Simulation summary

[r2SCAN meta-GGA] CaCdF4 in P4/mmm, superlattice, 1/1 stacking: calculated band-gap energy = 5.0 eV